Simulation summary

Calculations on interstitially incorporated Mo in amorphous MgSiO3 (charge state q = +1, arithmetic mean over cells) with PBEsol on r²SCAN geometries (remark: not checked against measurements; a learned potential made the glass; an electronic state is unsure) yield a barrier to migrate 10 Å from its lowest site of 2.35 eV.
Calculations on the reaction Si2H6(g) → SiH3* + SiH3* (dissociative adsorption; SiH3 goes to the Ga atom and SiH3 to the As atom) at two bonded surface atoms (bare Ga and bare As) on bare GaAs(111)A-(2×2) (cell cross-section 1.66 nm² parallel to the surface) with transition-state theory on ωB97M-V//r²SCAN+rVV10 (remark: r2SCAN+rVV10 missed its lab check on barriers) yield a log10 of the rate of crossing the barrier in s⁻¹ (from the gas at 1 Torr, per free site, 400 °C) of -8.4, a log10 of the rate of crossing the barrier in s⁻¹ (from the gas at 1 Torr, per free site, 550 °C) of -6.6, a log10 of the rate of crossing the barrier in s⁻¹ (from the gas at 1 Torr, per free site, 700 °C) of -5.3, a log10 of the rate constant of crossing the barrier in s⁻¹ (from the adsorbed state, 400 °C) of -1.3, a log10 of the rate constant of crossing the barrier in s⁻¹ (from the adsorbed state, 550 °C) of 1.1 and a log10 of the rate constant of crossing the barrier in s⁻¹ (from the adsorbed state, 700 °C) of 2.7.
Calculations on the reaction Cu(CH3N(CH3)CH2C(CH3)O)(dmap)* → Cu(dmap)* + CH3N(CH3)CH2C(CH3)O* on Al/Cu-terminated η2-CuAl(001) (axes b < c < a) (dmap: 1-dimethylamino-2-propoxide) with rev-vdW-DF2 (remark: the saddle has no imaginary mode on a rigid slab) yield a Cu-N distance in the transition state (breaking bond) of 2.76 Å, a net Bader charge on the adsorbate in the transition state of -2.05 e and a zero-point correction to the forward barrier of -0.02 eV.
With HSEsol, we obtain for In on Hf's site next to Ta on Hf's site in monoclinic HfO2 (P21/c) (in its lowest form at each charge) (remark: the supercell may bias an open shell's anisotropy; not checked against measurements) a lowest principal value of the elastic dipole (positive if it expands the crystal) (charge -1, Fermi level at the valence band top) of -1.2 eV, a middle principal value of the elastic dipole (positive if it expands the crystal) (charge -1, Fermi level at the valence band top) of 3.2 eV and a highest principal value of the elastic dipole (positive if it expands the crystal) (charge -1, Fermi level at the valence band top) of 6.0 eV.
Calculations on gaseous Ga(OiPr) (name: isopropoxogallium) with binary-encounter-Bethe (BEB) theory on G0W0 levels//ωB97X-D3(BJ) (remark: not checked against measurements) yield an electron energy at the peak of the ionization cross section of 77 eV.
Calculations on the B_{Be}-H_{i} complex in wurtzite beryllia (P63mc, hexagonal) (charge 0, Cs symmetry, local vibrational mode: the 2nd highest of 3, a bend or wag of H across its bond to B) with r2SCAN yield a harmonic wavenumber of 1831 cm-1 and a harmonic wavenumber (D in place of the defect's H) of 1324 cm-1.
With PBEsol on HSE06 geometries, we obtain for the Y_{Al}-Y_{Al} complex in α-aluminum oxide (R-3c, rhombohedral) (defect charge -1, electron spin 1/2, point symmetry ~C1) a net spin on all the Al atoms of 0.12 electrons, a net spin on all the O atoms of 0.40 electrons and a net spin on all the Y atoms of 0.47 electrons.
With r2SCAN, we obtain for the Ti-F pair (Ti on Ru's site and F off-centre on a vacant Ru site) in ruthenium metal (P63/mmc, hexagonal) (supercell of 96 sites, pair distance 1.98 Å, ideal sites 2.65 Å apart, 2 shared host neighbours, F with 2 neighbouring Ru) a shortest F-Ru distance of 2.14 Å and a displacement of F off the lattice site of 0.87 Å.
With DD-PBE0 on r²SCAN geometries, we obtain for an extra In atom in amorphous HfO2 (mean over cells' lowest sites) (remark: not checked against measurements; a learned potential made the glass; charge or spin leaves the guest in some cells) a transition level above valence band (+1/0) of 4.77 eV.
Calculations on the reaction N-Si(SiCl3)Cl2* + N2H4 → N-Si(SiCl3)Cl(NHNH2)* + HCl (co-reactant's ligand exchange; following N-H* + Si2Cl6 → N-Si(SiCl3)Cl2* + HCl; the grafted Si is bonded to one NH of the surface; SiCl3 = trichlorosilyl) on β-Si3N4(0001) terminated with 6.0 NH2 and 6.0 NH groups per nm² (cell cross-section 1.50 nm² parallel to the surface) with RPBE//r²SCAN+rVV10 (remark: r2SCAN+rVV10 missed its lab check on barriers; a higher saddle may lie on the way) yield an activation barrier (from the adsorbed state) of 0.63 eV, a transition-state energy (relative to the separated reactants) of 0.69 eV, a reverse barrier (from the adsorbed products) of 0.64 eV and an overall barrier (largest rise from any state to a later one, desorption included) of 0.69 eV.
With HSE06 ΔSCF on r²SCAN geometries, we obtain for a Zn atom (neighbours O at 1.91, 1.93, 2.09 and 2.12 Å; nearest metal Zn at 2.80 Å) in amorphous In-Ga-Zn oxide (In:Ga:Zn = 5:1:6) (defect-free, quenched sample 7) (remark: not checked against measurements; a learned potential made the glass) a core-level Zn 2p binding-energy shift (relative to its element's mean in the defect-free film) of 0.58 eV.
Calculations on an O atom (bonded to 2 In and 2 Ga; 3.22 Å from the defect) at an O vacancy (charge 0; the missing O was bonded to 3 Ga; nearest metals Ga at 1.5 Å, In at 2.2 Å, Ga at 2.8 Å, Ga at 2.9 Å and Ga at 3.4 Å) in a-In-Ga-O (cation ratio In:Ga = 1:2) with r2SCAN (remark: such values missed their lab check; a learned potential made the glass) yield a quadrupole coupling C_Q of ¹⁷O of 1.60 MHz and a field-gradient asymmetry η of 0.70.